First-principles data

Crystal	Space group	System	Method	Remark	Result
dissociation of adsorbed SiHF into adsorbed SiH and F on Ir(111)	-	-	r2SCAN+rVV10//rev-vdW-DF2	not checked against measurements	energy change of the surface reaction, each species adsorbed on its own 1.05 eV
CH3CCH/Al3Ti(110) (Al-terminated)	-	-	optB88-vdW//rev-vdW-DF2	the same calculation in rev-vdW-DF2 missed its lab check	ΔE_ads (negative for stable adsorption) -2.03 eV; formation energy (reference species: CH4(g), H2(g)) 2.74 eV
single Al adatom at a B-type step on Al(111) with 50% Si in the edge row, at every other site	-	-	RPBE	the same calculation in r2SCAN+rVV10 missed its lab check on metal adatoms; the added element's arrangement is assumed	Ead at the lower side of the step edge (isolated-atom reference, negative = stable) -2.917 eV
the gas-phase dissociative ionization e⁻ + RhCp(NH3) → Rh(NH3)⁺ + Cp + 2 e⁻	-	-	ωB97M-V//ωB97X-D3(BJ)	not checked against measurements	0 K thermochemical threshold energy 9.24 eV
Mo (molybdenum)	Im-3m, no. 229	Br bound to a monovacancy, vacancies in thermal equilibrium, HBr and H2 partial pressures of 1 bar each, neglecting compound formation	PBEsol on rescaled r2SCAN geometries	not checked against measurements	log10 of the bromine solubility (atoms per host atom) at 100 °C -47.8; log10 of the bromine solubility (atoms per host atom) at 400 °C -28.4; log10 of the bromine solubility (atoms per host atom) at 800 °C -19.3
a 5-layer stack of WS2 in AbA CaC AbA BaB AcA stacking	-	sites lettered from the bottom, anions in capitals	r2SCAN+rVV10	not checked against measurements	theoretical bandgap 1.25 eV
SnEt4 adsorbed on bare Cu(111)	-	molecular adsorption, coverage 0.67 nm⁻²	r2SCAN+rVV10	-	Bader charge on the adsorbate (net, positive for electron loss) -0.08 e; work function change upon adsorption -0.48 eV
gas-phase reaction BMe2(NHEt) → BHMe2 + HN=CHMe	-	-	PBE0-D3(BJ)	not checked against measurements; the saddle lies below the separated products	enthalpy of activation, ΔH‡, at T = 298 K for one step 226.1 kJ/mol; one-step entropy change on activation at 298 K and 1 bar -17 J/(mol K)
the gas-phase reaction NH3 + Si(CH3)(OSiH3)3 → CH4 + Si(NH2)(OSiH3)3	-	second reactant: a molecular model of a methyl; surface modeled: a low-k organosilicate	CCSD(T)//ωB97X-D3(BJ)	not checked against measurements	activation enthalpy ΔH‡ at 298 K for the singlet pathway from isolated reactants 211.5 kJ/mol
Ta-substituted ZrO2 in the antipolar orthorhombic Pbca structure with 12.5% dopant and 3.12% compensating vacancies, both on the cation sublattice	-	fully relaxed, single Zr27Ta4O64 SQS	PBEsol	not checked against measurements	energy above the polar orthorhombic phase (Pca2_1) -10.2 meV per formula unit
β-Si3N4(0001) with a mixed termination of Si-H at 6.0 nm⁻² and NH at 6.0 nm⁻²	-	reaction aniline → NHPh* + H* (by N-H scission, opening one of the surface's Si-N bonds), 1.50 nm² surface unit cell, gas-phase pressure of 10 Pa	transition-state theory on ωB97M-V//r2SCAN+rVV10	r2SCAN+rVV10 missed its lab check on sticking probabilities; with estimated vibrations	common logarithm of the forward reaction rate coefficient (per second, from the adsorbed state) at 250 °C -8.1
surface reaction MoCl2(ads) + H(ads) → MoCl(ads) + HCl(ads) on Si-terminated hexagonal MoSi2(10-11)	-	-	harmonic transition-state theory on RPBE//rev-vdW-DF2	a bond is so stretched that an adsorbate may be little more than its pieces; the saddle is only one stage's, and another may be higher; the path may not begin at the reactant's pose; DFT didn't follow the whole path	log₁₀(k1/s⁻¹), forward step, per site with θ = 1 for each adsorbed reactant, T = 200 °C 0.7; log₁₀(k1/s⁻¹), forward step, per site with θ = 1 for each adsorbed reactant, T = 300 °C 2.9; log₁₀(k1/s⁻¹), forward step, per site with θ = 1 for each adsorbed reactant, T = 400 °C 4.4
a-InGaZnO4 (low density, 5.24 g/cc)	-	O atom (bonded to 2 In and 1 Zn at 1.92 to 2.14 Å), non-defective cell, melt-quench realization 7	HSE06 on r2SCAN geometries	such values missed their lab check; a learned potential made the glass	¹⁷O quadrupolar coupling constant C_Q 4.65 MHz
Sb substituting for Si at the coincidence interface of tetragonal WSi2(110) with Si-terminated 3C-SiC(111)	-	one solute atom per 0.71 nm², matched at 4:9 surface cells, rotated by 0.2°, SiC strained by -1.7% and -2.5%	RPBE	the same calculation in r2SCAN missed its lab check; an idealized interface, with no sites tried inside the SiC	Rice-Wang change in cleavage work per impurity atom (negative when embrittling), impurity left on the WSi2 side of the cleaved interface -1.46 eV
non-crystalline In-Ga oxide of metal composition In:Ga = 1:1	-	O atom (bonded to 1 In and 2 Ga; 3.06 Å from the defect) at interstitial H (charge -1; as H on metal; nearest metals In at 1.8 Å, Ga at 2.7 Å, In at 2.8 Å, Ga at 2.9 Å and Ga at 3.1 Å)	r2SCAN	not checked against measurements; a learned potential made the glass; usually not the lowest form at this charge; without the cell's charged background, about 0.2 eV higher per unit of positive charge; with the core hole its sign may differ	initial-state O 1s core-level binding energy shift relative to the O average in the defect-free film 0.32 eV; initial-state ΔBE(O 1s) vs. the same atom without the defect 0.15 eV
CH3F on Al/Co-terminated CoAl(110)	-	-	detailed balance with unit sticking on r2SCAN+rVV10//rev-vdW-DF2	the same calculation in rev-vdW-DF2 missed its lab check on binding energies; the slab's lower magnetic state isn't used	log10(k_des/s⁻¹) at 200 °C 12.1; log10(k_des/s⁻¹) at 300 °C 12.4; log10(k_des/s⁻¹) at 400 °C 12.5
scission of the Si–O bond in the borosilicate glass model cluster SiF3-OB(OH)2 by aqueous HF2⁻	-	explicit solvation by 3 further H2O, 1 mol/L etchant, second pathway other than the lowest identified, proceeding associatively	ωB97M-V/SMD//B3LYP-D4	this method missed its lab check; rough, as a constrained structure stands in for a saddle	Gibbs free energy of activation ΔG‡ at 25 °C for the greatest climb from the reactants or any previously reached minimum 19.5 kJ/mol
RuCp2 adsorbed on Ru(0001) precovered with 3.8 NH per nm²	-	lateral cell area: 1.59 nm²	optB88-vdW//rev-vdW-DF2	the same calculation in rev-vdW-DF2 missed its lab check on clean surfaces	ΔE_ads (negative for stable adsorption) -0.87 eV
isolated neutral F–Ba atom pair	-	classical trajectories on the repulsive branch of the lowest potential curve found, at the stated c.m. energy	scalar-relativistic Hartree-Fock	not checked against measurements	momentum transfer cross-section σmt at a collision energy of 100 eV 3.27 Å²; momentum transfer cross-section σmt at a collision energy of 300 eV 2.05 Å²; momentum transfer cross-section σmt at a collision energy of 1000 eV 1.01 Å²; momentum transfer cross-section σmt at a collision energy of 3000 eV 0.467 Å²
indium at the coincidence-lattice interface of copper (111) with the tantalum-terminated (0001) face of WC-type TaN	-	solute on the most compressed Cu site, one per 0.66 nm², 4:3 cell match, 30° rotation, TaN strain -0.6% and -0.6%	r2SCAN	not checked against measurements; an idealized interface, with no sites tried inside the TaN	dopant or impurity segregation energy, bulk Cu substitutional site as zero (negative if trapped) -0.05 eV
amorphous SiO2 with 4.1 OH per 100 Å² of surface	-	reaction O-H* + HfCp2Cl2 → O-Hf(C5H5)Cl2* + CpH (HfCp2Cl2 = dichlorobis(cyclopentadienyl)hafnium) at a full inhibitor layer of bis(dimethylamino)dimethylsilane (bound by SiMe2(NMe2)2 + H* → SiC4H12N* + C2H7N; 2.1 per nm²), 1.45 nm² surface unit cell, gas-phase pressure of 10 Pa	transition-state theory on optB88-vdW//r2SCAN+rVV10	not checked against measurements; one patch of a glass that a learned potential made; the slab has a lower form; with estimated vibrations	common logarithm of the forward reaction rate coefficient (per second, from the adsorbed state) at 250 °C -11.6
gaseous TaBr4	-	name: tantalum tetrabromide	r2SCAN-D4//ωB97X-D3(BJ)	not checked against measurements	vertical ionisation energy (VIE) 7.03 eV; adiabatic ionisation potential (AIP) 6.76 eV; vertical first electron affinity 1.75 eV; EA_ad 1.98 eV; negative-ion vertical detachment energy 2.31 eV
V_O in amorphous Ga-Zn-O (Ga:Zn = 1:1 at. ratio)	-	162-atom cell, configuration 1, Fermi energy at the conduction band edge, ½O2 reference	HSE06	a learned potential made the glass; not checked against measurements	formation energy of the energetically most favourable site, charge +2 2.98 eV; formation energy of the energetically most favourable site, charge 0 2.92 eV
amorphous HfO2 with 6.7 OH per 100 Å² of surface	-	reaction O-H* + Ru(C6H6)(chd) → O-Ru(C6H6)(chd·H)* (Ru(C6H6)(chd) = (benzene)(1,3-cyclohexadiene)ruthenium), slab cell with a surface area of 1.19 nm²	r2SCAN+rVV10	not checked against measurements; one patch of a glass that a learned potential made	reaction energy before product desorption, relative to the separated reactants -0.74 eV
gas-phase dissociative ionization e⁻ + SbMe2(iPr) → SbMe(iPr)⁺ + CH3 + 2 e⁻	-	-	CCSD(T)//ωB97X-D3(BJ)	not checked against measurements	0 K thermochemical threshold energy 9.79 eV
SiO2 on (111)-oriented Si	-	interstitial H (charge -1; 0.5 Å into the amorphous SiO2 from the interface; nearest its centre are H at 0.0 Å, Si at 1.5 Å and O at 2.3 Å) in a stack	PBEsol on HSE06 geometries	atoms' shifts narrowly missed their lab check; one small model of the interface	initial-state contribution to the defect-induced Si 2p binding-energy shift of an atom 1.5 Å from the defect's center -0.88 eV; initial-state contribution to the defect-induced O 1s binding-energy shift of an atom 2.3 Å from the defect's center -0.91 eV; initial-state contribution to the defect-induced Si 2p binding-energy shift of an atom 2.6 Å from the defect's center -0.76 eV; defect-induced O 1s XPS binding energy shift in the initial-state approximation for the one atom of the lower-valued of 2 types located 2.7 Å from the center of the defect -0.39 eV; defect-induced initial-state O 1s binding-energy shift for one atom 2.7 Å from the defect center (higher-valued of 2 site types at that distance) -0.32 eV; initial-state contribution to the defect-induced O 1s binding-energy shift of an atom 2.8 Å from the defect's center -0.42 eV
CuAl2 (copper dialuminide)	I4/mcm, no. 140	(310) surface plane, outer planes as cut: Al/Al/Al/Al at depths of 0.0/0.1/1.3/1.4 Å, axes: 6.0 × 6.0 × 4.9 Å	rev-vdW-DF2	not checked against measurements	workfunction 4.07 eV
amorphous TiO2 with 4.1 OH per nm²	-	reaction [C5H7O2]* + Ru(tmm)(CO)3 → [C5H7O2]Ru(tmm)(CO)2* + CO (Ru(tmm)(CO)3 = tricarbonyl(trimethylenemethane)ruthenium) at a full inhibitor layer of acetylacetone (enol) (bound by Hacac + OH* → C5H7O2* + H2O; 2.0 per nm²), 1.46 nm² cell, gas at 10 Pa	transition-state theory on optB88-vdW//r2SCAN+rVV10	not checked against measurements; one patch of a glass that a learned potential made; with estimated vibrations	log10 of the net turnover frequency in s⁻¹ at 150 °C, neglecting competing reactions -10.3; log10 of the net turnover frequency in s⁻¹ at 250 °C, neglecting competing reactions -8.5; log10 of the net turnover frequency in s⁻¹ at 350 °C, neglecting competing reactions -7.2
Ge (germanium)	Fd-3m, no. 227	pure-edge Lomer dislocation with b = a/2⟨110⟩, Burgers vector 1/2⟨110⟩, line along ⟨110⟩, glide plane (001), core structure: 5/7 ring, dipole array with cores 20 Å apart	r2SCAN	not checked against measurements; the cell has little or no gap, so it may not be converged; the crystal between the cell's cores is strongly sheared	shortest Ge-Ge bond length at the dislocation core 2.37 Å; largest Ge–Ge bond distance in the core region 2.69 Å
perovskite CaHfO3	-	(001) film at 0% biaxial strain, space group Pnma	PBEsol	not checked against measurements; functionals give different space groups	lowest optical phonon frequency at q = 0 (20-atom cell, no non-analytic correction) 83 1/cm; highest Γ-point optical phonon frequency (20-atom cell, without LO-TO splitting) 791 1/cm
ZrO2 (zirconium oxide)	P4_2/nmc, no. 137	K interstitial defect	G0W0@r2SCAN + r2SCAN relaxation energies	a lower state may be missing; the carriers may be the host's own; the host's gap may be too narrow; the carriers probably lie mostly on the host's atoms; not converged with the cell's size; not checked against measurements	(+/0) CTL above the VBM 5.17 eV
amorphous In-Ga-Zn oxide (In:Ga:Zn = 3:1:1)	-	In atom (bonded to 6 O at 2.11 to 2.36 Å), defect-free, quenched sample 1	LAK on r2SCAN geometries	such values missed their lab check, which had only other elements; a learned potential made the glass	¹¹⁵In nuclear quadrupole coupling constant (C_Q) 171 MHz